First-principles data

| Compound | Space group | System | Theory | Remark | Result | experiment |
|---|---|---|---|---|---|---|
| rutile-type NiF2 | - | biaxially strained by +1.6% in the (001) plane | PBE | - | orientationally averaged effective hole mass (harmonic average) 6.002 m_e; largest single-site spin moment (m_max) 1.641 μ_B | unstrained NiF2 (rutile, P42/mnm): ordered moment = 2 μB (for Ni) |
| ZnSiO3 | Cm, #8 | - | PBE+D4 | doubtful | orientationally averaged effective hole mass (harmonic average) 1.463 m_e | - |
| LaYAl2O6 | I-42m, #121 | -4.5% uniaxial deformation along [001] | optB86b-vdW | doubtful | orientationally averaged effective hole mass (harmonic average) 1.918 m_e | - |
| Sc3InN4 | C2/m, #12 | biaxially strained by -3% in the (001) plane | PBE | - | orientationally averaged effective hole mass (harmonic average) 0.620 m_e; energy difference ΔE with respect to the unstrained lattice 29.02 meV per atom; mean in-plane stress σ_∥ (positive = tensile) -13.63 GPa | - |
| Mn2SeTe | C222, #21 | - | r2SCAN | - | orientationally averaged effective hole mass (harmonic average) 1.248 m_e; largest single-site spin moment (m_max) 4.237 μ_B | - |
| cubic perovskite PbSnO3 | Pm-3m | - | r2SCAN | doubtful | orientationally averaged effective hole mass (harmonic average) 1.429 m_e | - |
| h-BN | P63/mmc | - | LDA | doubtful | orientationally averaged effective hole mass (harmonic average) 0.888 m_e | - |
| W2Mo2S7Te | P3m1, #156 | biaxially strained by +0.75% in the (0001) plane | PBE+D3(BJ) | doubtful: the gap is so narrow that the bands may be inverted | orientationally averaged effective hole mass (harmonic average) 0.897 m_e | - |